DFT results

Q: What does DFT (PBEsol) give for rhombohedral La2Au4GaSb in R-3m (ε_biax = -1.2% in the (10-10) plane) (remark: doubtful)?
A: The density of states within about 0.2 eV of the Fermi level is 0.414 states/eV per atom.

Q: What does r2SCAN+rVV10 give for hexagonal FeBN2 in P-6m2?
A: The density of states within about 0.2 eV of the Fermi level is 0.385 states/eV per atom and the mean Fermi velocity is 3.498 10⁵ m/s.

Q: What does DFT (PBEsol) give for monoclinic RuCo2Cu in C2/m (uniaxially strained by +1.2% along [010]) (remark: not the ground state)?
A: The density of states within about 0.2 eV of the Fermi level is 1.486 states/eV per atom, the mean Fermi velocity is 2.109 10⁵ m/s, the spin polarisation near the Fermi level is -10.10 %, the largest spin moment on one atom is 1.126 μB, the energy relative to the unstrained cell is 1.132 meV/atom and the uniaxial stress, positive in tension is 2.757 GPa.

Task: estimate the DFT (PBEsol) result for LiHfZr2 in Pmm2.
Answer: density of states within about 0.2 eV of the Fermi level 1.220 states/eV per atom

Q: What does DFT (PBEsol) give for orthorhombic InGaSb2 in Pmmn (P = 6 GPa)?
A: The density of states within about 0.2 eV of the Fermi level is 0.420 states/eV per atom.

Task: estimate the WC result for MgPt in P213 (-1.5% biaxial strain in the (001) plane, other dimensions held).
Answer: density of states within about 0.2 eV of the Fermi level 0.399 states/eV per atom

Task: estimate the DFT (PBE) result for cubic erbium monoarsenide in Fm-3m.
Answer: density of states within about 0.2 eV of the Fermi level 3.583 states/eV per atom, mean Fermi velocity 0.733 10⁵ m/s, spin polarisation near the Fermi level -90.29 % and largest spin moment on one atom 2.633 μB

Task: estimate the DFT (r2SCAN) result for orthorhombic Fe2CoPtB2 in Fmm2.
Answer: density of states within about 0.2 eV of the Fermi level 0.478 states/eV per atom, spin polarisation near the Fermi level -52.43 % and largest spin moment on one atom 2.483 μB